DFT results

LiLaIrH6 [F-43m]
functional: a learned potential, which relaxed it where DFT didn't
volume from machine-learning force field relaxation without DFT refinement: 10.22 Å^3/atom
formation energy E$_{f}$ from a purely MLIP-based relaxation: -0.483 eV/atom
ML-predicted energy above hull at the ML-relaxed geometry: 62 meV atom⁻¹

Cd$_{3}$Tm [Cmcm, no. 63]
functional: PBEsol, quasi-harmonic to first order
DFT-PBEsol average linear TEC in the range 300–1000 K: 17.8 10⁻⁶/K
α$_{L}$ (directional mean, 300 K, PBEsol): 17.5 10⁻⁶/K
PBEsol Grüneisen parameter γ at room temperature: 1.90

BaAgTeF [P4/nmm]
functional: r2SCAN+rVV10
pressure derivative of the average refractive index (dn/dP): 11.19 10⁻³ per GPa
maximum stress-optic coefficient: 33.56 per TPa
maximum M$_{2}$ (longitudinal acoustic mode): 13.31 10⁻¹⁵ s³/kg
Brillouin figure (n⁷p²/ρv)_max: 722 10⁻⁹ m² s/kg

antiperovskite PdCo$_{3}$N
functional: r²SCAN
formation energy from the elements: 0.0 eV/atom

Li$_{3}$GeS$_{2}$Cl [P2$_{1}$/m, no. 11]
functional: r²SCAN
theoretical direct band gap: 1.54 eV

NbBiSr$_{2}$O$_{6}$ [Pc, no. 7]
functional: HSE06
theoretical direct band gap: 3.77 eV
theoretical E$_{g}$^SOC: 3.32 eV
density ρ: 6.38 g/cm3
energy relative to the most stable decomposition products: 47 meV atom⁻¹

ScTlSe$_{2}$ [P$\bar{3}$m1, no. 164]
functional: HSE06
theoretical electronic band gap: 0.3 eV

Pb$_{5}$Sc$_{6}$ [Ibam, no. 72]
functional: r²SCAN
atomic volume: 25 Å^3/atom

spinel Hf$_{3}$N$_{4}$, temperature: 300, bands: hse06, carriers: electrons, doping: 19
functional: r2SCAN's bands fitted to HSE06's (with spin-orbit coupling)
E$_{g}$ used (HSE06+SOC): 1.94 eV

Li$_{4}$Na$_{5}$NS$_{3}$ [P$\bar{4}$3m, no. 215], gap: G0W0
functional: the Bethe-Salpeter equation (on r2SCAN's bands)
Bethe-Salpeter binding energy E$_{b}$ of the first singlet exciton: 0.336 eV
splitting between the lowest singlet exciton and the first bright exciton: 0.000 meV
energy difference ΔE between the first non-dark singlet state and the lowest singlet state: 0.000 meV
total oscillator strength of the lowest bright exciton: 1.38 per nm³
polarization-maximized oscillator strength of the lowest bright excitonic transition: 1.4 per nm³
energy of the lowest singlet exciton relative to the lowest triplet: 118.0 meV

CuNb$_{4}$Ge$_{3}$ [I4/mcm, no. 140]
functional: r²SCAN
spin polarization of the current (negative for minority spin): 0.0 %
ħω_p (minimum over directions): 2.48 eV
largest principal value of the plasma frequency tensor: 3.12 eV
resistivity–MFP product: 23.5 10⁻¹⁶ Ω m²
ρ × λ (best axis): 19.0 10⁻¹⁶ Ω m²
ρ$_{0λ}$ along the worst transport axis: 26.6 10⁻¹⁶ Ω m²

Zr$_{2}$PCl$_{2}$ [P6$_{3}$/mmc, no. 194]
functional: r2SCAN+rVV10
net magnetic moment μ: 0.1 μ_B/atom